Compound  System  Functional  Remark  Layer-projected DOS at the Fermi energy, cation layer 7 [per eV per cation]  Layer-projected DOS at the Fermi energy, cation layer 8 [per eV per cation]
a shorted capacitor of polar (Pca21) Hf0.5Zr0.5O2 (001) between N-ended TiN(111) electrodes  8 cation planes thick, ordered alloy, rock-salt TiN strained to fit the film, abrupt single-domain model, polarization counted from cubic fluorite, planes counted from the interface that the polarization points away from  r²SCAN+rVV10  not checked against measurements; an electrode reconstructed  0.00029  0.0041